Co1 Ni3 Pt3 [R3m]
functional: PBEsol+DMFT
largest lasting moment of a d shell in the paramagnet: 1.393 μB
largest instantaneous moment of a d shell: 1.857 μB
mass enhancement of the quasiparticles: 2.506